DFT results

When an In atom (bonded to 5 O; to 6 O without the defect; 2.25 Å from the defect) at an O vacancy (charge +2; the missing O was bonded to 1 In and 2 Ga; nearest metals In at 2.2 Å, Ga at 2.4 Å, Ga at 2.8 Å, Ga at 2.9 Å and Zn at 3.0 Å) in a-In–Ga–Zn–O with cation ratio In:Ga:Zn = 1:3:2 is calculated with r²SCAN (remark: such values missed their lab check, which had only other elements; a learned potential made the glass), the ¹¹⁵In C_Q is -256 MHz and the electric field gradient asymmetry parameter is 0.76. When an In atom (bonded to 5 O; 3.50 Å from the defect) at an O vacancy holding two H (charge 0; as two H on metals; the missing O was bonded to 4 In; nearest metals In at 2.1 Å, In at 2.3 Å, In at 2.4 Å, In at 2.8 Å and Zn at 3.7 Å) in amorphous ternary oxide containing indium and zinc in a mole ratio of 2 to 1 is calculated with HSE06 on r²SCAN geometries (remark: such values missed their lab check, which had only other elements; a learned potential made the glass), the ¹¹⁵In C_Q is 149 MHz. When an In atom (with a share of the trapped electrons; neighbours O at 2.10, 2.12, 2.26 and 2.57 Å; nearest metal Ga at 2.72 Å; 1.48 Å from the defect) at an O vacancy with one H 3.3 Å away (charge -1; as H on metal; the missing O was bonded to 2 Ga and 1 Zn; the metals nearest to the vacant site are In at 1.5 Å, Ga at 1.8 Å, Zn at 2.1 Å, In at 3.2 Å and Ga at 3.3 Å) in a-In–Ga–Zn–O with cation ratio In:Ga:Zn = 1:2:1 is calculated with HSE06 on r²SCAN geometries (remark: such values missed their lab check, which had only other elements; a learned potential made the glass; metals trap two of the electrons, and in HSE06 such forms are almost never as stable as charge +1), the ¹¹⁵In C_Q is -368 MHz and the electric field gradient asymmetry parameter is 0.62. We ran HSE06 on r²SCAN geometries on an In atom (bonded to 5 O; 3.11 Å from the defect) at interstitial H (charge -1; as H on metal; nearest metals Ga at 1.6 Å, In at 2.4 Å, In at 3.1 Å, In at 3.3 Å and Ga at 3.6 Å) in amorphous ternary oxide containing indium and gallium in a mole ratio of 3 to 1 (remark: such values missed their lab check, which had only other elements; a learned potential made the glass; usually not the lowest form at this charge; includes a lasting rearrangement of the glass; the sign means little, as η is near 1) and found that its ¹¹⁵In C_Q is -218 MHz.